Calculated properties

We ran r²SCAN ΔSCF on r²SCAN+rVV10 geometries on a C atom (bonded to N and 3 C; one of 2 alike) of intact adsorbed W(NtBu)2(NMe2)2 on bare Ru(0001) (coverage 0.63 per nm²) (remark: its lab check passed, but had no case like this; partly dissociated, with a bond stretched by over 18%; at best metastable, as a reacted form is lower) and found that its C 1s BE (vs. E_F, one-point calibration to experiment) is 285.67 eV.